Calculated properties

## Mo₄S₆TeSe, two-dimensional (2D) nanosheet
HSE06 results
remark: doubtful: it includes the strain energy of another functional's geometry
alloy formation energy referenced to the corresponding Mo₂S₃Se and Mo₂S₃Te sheets: 2.139 meV per atom